{"formula": "diffusion of the pair of substitutional As and a vacancy on Si sites in bulk C54 TiSi2", "xc": "DFT-PBEsol", "remark": "the same calculation in r2SCAN missed its lab check", "diffusion barrier [eV]": 0.78}
{"formula": "Mn in fcc Cu (at the Σ5 (001) twist GB)", "case": "substitutional at Cu site, 1.56 solute atoms/nm²", "xc": "r²SCAN + Landauer transport", "remark": "this method missed its lab check on pure metals' clean boundaries; what a magnetic solute adds depends strongly on the functional; may not be converged", "specific resistance for spin-up electrons [fΩ m²]": 0.319, "AR_↓ [fΩ m²]": 0.469}